Simulation summary

When Cd4TeS3 in No. 215 is calculated with DFT-r2SCAN, the magnetic moment per atom is 0.00 Bohr magnetons per atom.